Calculated properties

With LAK on r²SCAN geometries, we obtain for a Zn atom (bonded to 4 O; 3.79 Å from the defect) at interstitial H (charge -1; as a hydroxyl; nearest metals Zn at 2.6 Å, Zn at 2.7 Å, Zn at 2.9 Å, Ga at 3.0 Å and In at 3.2 Å) in amorphous In-Ga-Zn-O (In:Ga:Zn = 1:3:6) (remark: such values missed their lab check; a learned potential made the glass; it may ionize in a larger cell; metals trap two of the electrons, and in HSE06 such forms are almost never as stable as charge +1; the sign means little, as η is near 1) a C_Q(⁶⁷Zn) of -11.8 MHz. Calculations on an O atom (bonded to 2 In and 2 Zn; 3.48 Å from the defect) at interstitial H (charge -1; as a hydroxyl; nearest metals Zn at 2.0 Å, Zn at 2.3 Å, Zn at 2.5 Å, Zn at 2.5 Å and Zn at 2.8 Å) in amorphous In-Zn-O with In:Zn = 1:5 with r²SCAN (remark: such values missed their lab check; a learned potential made the glass; it may ionize in a larger cell; metals trap two of the electrons, and in HSE06 such forms are almost never as stable as charge +1) yield a ¹⁷O C_Q of -1.64 MHz and a quadrupole asymmetry parameter η of 0.80. Calculations on gaseous Sc(NH2NH)Cp2 with ωB97X-D3(BJ) yield a μ of 2.41 D. Calculations on gaseous Ir(CH3)2F4 with ωB97X-D3(BJ) yield a μ of 1.01 D. Calculations on a surface Hf atom (bonded to 6 O, and to F of the adsorbate; 0.9 Å below the adsorbate-free surface's top heavy atom; one of 3 alike) beside reacted SF4 (split into F3S (on Hf and O) and F (on Hf)) on clean (-111)-oriented monoclinic HfO2 surface (areal coverage of 0.76 per square nanometer) with r²SCAN ΔSCF on r²SCAN+rVV10 geometries (remark: its lab check passed, but had no case like this; other products may be lower; less sure for a transition metal in a compound) yield a Hf 4f7/2 binding energy shift relative to the substrate peak of 0.12 eV, an initial-state term of ΔEB(Hf 4f7/2) relative to the substrate line of -0.07 eV and a ΔBE_final(Hf 4f7/2) vs. substrate peak of 0.19 eV. With harmonic transition-state theory on r²SCAN+rVV10//rev-vdW-DF2, we obtain for the reaction Ru(cod)(CO)3* → Ru(cod)(CO)2* + CO* on Ru(0001) precovered with 7.5 O per nm² (1.59 nm² cell, cod: 1,5-cyclooctadiene) (remark: the same calculation in rev-vdW-DF2 missed its lab check on clean surfaces' barriers; the barrier may be far too high, as the path may not begin at the reactant's lowest pose; may be too fast, as any rise to the separated fragments isn't counted) a log10 of the unblocked reaction probability per gas-surface encounter at 300 °C (no blocking by the layer) of 0.0. Calculations on Cu(hfac)(vtms) adsorbed on Al/Cu-terminated θ-CuAl2(101) (hfac: hexafluoroacetylacetonate, vtms: vinyltrimethylsilane, SiC5H12) with optB88-vdW//rev-vdW-DF2 (remark: the same calculation in rev-vdW-DF2 missed its lab check; some starts fell apart, so it may be short-lived) yield an adsorption energy (negative values indicate binding) of -2.48 eV and an energy of formation with respect to Cu(s), CH4(g), SiH4(g), H2O(g), HF(g) and H2(g) of 10.07 eV. With B3LYP-D4/C-PCM with 12 explicit outer waters, we obtain for [VO(NO3)(H2O)4]+ in aqueous media (octahedral, doublet, ligand bound by 1 O; ligand, in any protonation state: nitrate) a mean vanadium–ligand oxygen bond length of 2.040 Å, an average V–O(oxo) bond length of 1.592 Å, a mean V–O(aqua) distance of 2.087 Å, a H-bond count with outer waters (solute as donor) of 7 and a number of solute–outer water hydrogen bonds with the solute as acceptor of 3. With PBE0-D3(BJ)/SMD//B3LYP-D4 with no outer waters, we obtain for [RuO(OH)4](aq) + C2H2O4 ⇌ [RuO2(C2O4)(H2O)](aq) + 2 H2O (ligand, in any protonation state: oxalate) (remark: not checked against measurements, and ωB97M-V/SMD's mean absolute error on binding constants is 9.3 log units) a decadic logarithm of Keq at 25 °C of -0.2. Calculations on the loss of CO from Mn(CF3)(CO)4 to give Mn(CF3)(CO)3 in the gas phase with B2GP-PLYP-D3(BJ)//ωB97X-D3(BJ) (remark: not checked against measurements) yield a dissociation energy at 0 K of 1.72 eV. With LAK on r²SCAN geometries, we obtain for an In atom (bonded to 5 O; to 4 O without the defect; 3.42 Å from the defect) at an O vacancy (charge +2; the missing O was bonded to 2 In, 1 Ga and 1 Zn; nearest metals Ga at 2.0 Å, In at 2.1 Å, Zn at 2.2 Å, In at 2.2 Å and In at 3.4 Å) in amorphous In-Ga-Zn-O (In:Ga:Zn = 3:2:1) (remark: such values missed their lab check, which had only other elements; a learned potential made the glass; the sign means little, as η is near 1) an indium-115 quadrupolar coupling C_Q of -294 MHz. Calculations on GaSb (F-43m) (in tension along [110], other stresses relaxed) with r²SCAN yield a lowest phonon frequency at 17.5% tensile strain (small-supercell wavevectors, translational modes excluded, negative if imaginary) of 1.46 THz. Calculations on Si-doped GaAlAs2 (P-4m2, 3.12% of Ga sites substituted, 3.4×10²⁰ cm⁻³) (ordered alloy, periodically repeated neutral dopants, lattice constants fixed at the undoped r2SCAN values, no SOC) with r²SCAN (remark: the same calculation in HSE06 missed its lab check) yield a free-carrier optical mass for light polarised along c (rigid-band host, equal electron concentration) of 0.337 m0 and an optical effective mass for E ⊥ c (pure host, rigid bands, equal electron count) of 0.254 m0. Calculations on Ge migration by the vacancy mechanism in Ru2Al3 (I4/mmm) (starting from Ge on Ru's site and a vacancy of Ru, whose lowest pair has Ge moved to Al's site) with r²SCAN (remark: not checked against measurements; the host rearranges differently round the pair and the lone vacancy) yield an impurity–vacancy binding energy (positive if attractive) of 0.73 eV. Calculations on an ordered monolayer of the thiol C10H5F17S (R-SH → RS* + ½ H2, R = 1H,1H,2H,2H-perfluorodecyl) on adsorbate-free W2N(001) (tetragonal, β-Mo2N prototype) (molecules packed at 2.73 per nm², 1 to a cell) with rev-vdW-DF2 (remark: this kind of calculation missed its lab check; such changes were mostly too negative) yield a work function difference (coated minus uncoated) of 0.66 eV. Calculations on a w-Al0.67Sc0.33N(0001) capacitor (Mo(110) electrodes, shorted, V = 0) (8 cation planes thick, ordered alloy with zigzag chains of the rarer cation, bcc Mo strained to fit the film, abrupt single-domain model, with Ru in place of the metal of the electrode's first plane at its top interface, at the top electrode) with PBEsol with a finer k-mesh on r²SCAN+rVV10 geometries (remark: the same calculation in r2SCAN+rVV10 missed its lab check; an electrode reconstructed; includes any change in the interface's bonding) yield a ΔΦB for electrons (P away from electrode − P toward electrode) of 0.21 eV. With binary-encounter-Bethe (BEB) theory on G0W0 levels//ωB97X-D3(BJ), we obtain for gaseous Zn(OMe) (name: methoxozinc) (remark: this method missed its lab check) a maximum total EI cross section of 8.31 Å². Calculations on an O atom (bonded to 1 In and 2 Zn; to 2 In and 2 Zn without the defect; 1.89 Å from the defect) at interstitial H (charge +1; as a hydroxyl; nearest metals Zn at 2.4 Å, Zn at 2.5 Å, Zn at 2.6 Å, In at 2.7 Å and Zn at 3.0 Å) in amorphous In-Zn-O with In:Zn = 1:2 with LAK on r²SCAN geometries (remark: such values missed their lab check; a learned potential made the glass) yield a ¹⁷O C_Q of 4.42 MHz. Calculations on inward diffusion of B at the Si/Ti-terminated TiSi(210) surface (axes b < c < a, 1.0 B atoms/nm², from its most stable site on the surface to that up to 2.15 Å deep) with RPBE on rescaled rev-vdW-DF2 geometries (remark: not checked against measurements; the saddle leads to a state with a displaced host atom; not the effective barrier, as the route passes a lower minimum that would trap the atom) yield an ETS − EIS without zero-point energy of 0.51 eV. With r²SCAN+rVV10, we obtain for the reaction Al-O + H2 → Al-H + H-O of one molecule with one Al-O bond in non-crystalline Al3O3N (at one 1.78 Å bond picked for a low product, with the attacked Al bonded to 4 O and 1 N, and the leaving O to 3 Al at angles of 131° and 134° to the bond, in the product) (remark: a learned potential made the glass; other bonds change too; the attacked bond doesn't fully break) a net Bader charge of the aluminum atom under attack of 2.49 e, a Bader charge of the leaving oxygen of -1.54 e, a Bader charge of the molecule-derived attacking H of -0.78 e and a partial charge (Bader) on the transferred H of 0.66 e. With rev-vdW-DF2, we obtain for the reaction H2* → 2 H* on Mo(110) precovered with 1.7 PhMe per nm² (slab area 1.75 × 10⁻¹⁴ cm² per cell) (remark: this method missed its lab check on clean surfaces' barriers; the search may have missed a lower arrangement of the layer) an energy barrier for the surface reaction from the adsorbed initial state of 0.03 eV, an activation energy of the reverse reaction from the separately adsorbed products of 1.13 eV and an apparent activation energy relative to the gas-phase reactant of -0.32 eV. With r²SCAN with HSE06 band edges, we obtain for interstitial K in HfZrO4 (P21) (an ordered alloy, with the pure elements as reservoirs) (remark: a lower state may be missing; not checked against measurements) an energy of defect formation with the Fermi level at the gap centre of 5.49 eV and a thermodynamically stable charge state at EF = E_VBM + Eg/2 of 1 e. With TASK on r²SCAN geometries, we obtain for hafnium-doped P6₃mc GaN with 1.39% substitution on the gallium sublattice (6.1×10²⁰ dopant atoms/cm³) (periodic dopants in charge state q = 0, undoped lattice parameters from r2SCAN, w/o SOC) (remark: not checked against measurements) a valence-band shift ΔEv relative to the undoped crystal, aligned at the host cores of -0.048 eV, an unfolded spectral weight of the valence band maximum of 97 %, a proportion of the VBM wavefunction residing on Hf of 0.2 %, a conduction-band shift ΔEc relative to the undoped crystal, aligned at the host cores of -0.022 eV, a band-unfolding weight of the CBM state of 99 % and a Hf share of the CB edge of 0.3 %. With r²SCAN, we obtain for an O atom (bonded to 3 Ga; 2.90 Å from the defect) at an O vacancy with one H 2.2 Å away (charge -1; as H on metal; the missing O was bonded to 3 Ga; the metals nearest to the vacant site are Ga at 1.5 Å, Ga at 1.6 Å, Ga at 2.2 Å, In at 3.2 Å and Ga at 3.4 Å) in amorphous In-Ga-O with In:Ga = 1:5 (remark: not checked against measurements; a learned potential made the glass; metals trap two of the electrons, and in HSE06 such forms are almost never as stable as charge +1; without the cell's charged background, about 0.2 eV higher per unit of positive charge; with the core hole its sign may differ) an O 1s binding energy shift without final-state effects, relative to the O average in the defect-free film of 0.75 eV and an initial-state oxygen 1s core-electron binding energy minus that of the same atom without the defect of 0.00 eV.